First-principles data

Task: estimate the HSE result for Pb5CdSe6 in C2/m.
Answer: computed band gap 1.2 eV

Task: estimate the GGA-PBEsol result for Ag2ZnSnS4 in I-4.
Answer: minimum optical phonon frequency ω_min at the Γ point (imaginary modes negative) 33.30 1/cm, orientation-averaged phonon thermal conductivity at room temperature 1.415 W m-1 K-1, lattice thermal conductivity perpendicular to the c axis at room temperature 1.453 W m-1 K-1, lattice thermal conductivity κL along c at room temperature 1.341 W m-1 K-1 and directionally averaged lattice thermal conductivity at room temperature without isotope scattering 1.421 W m-1 K-1